| crystal | space group | case | functional | computed Eg (direct) [eV] |
|---|---|---|---|---|
| palmierite-type Ba3Nb2O8 | R-3m | -2.4% biaxial strain in the (0001) plane | HSE06 | 6.326 |